First-principles data

K₃La₃S₃Te₂Se [Cm] by HISS => V/N 33 Å^3/atom
Se₄O₉ [R-3], -2% (0001) biaxial strain by DFT (LDA) => V/N 12 Å^3/atom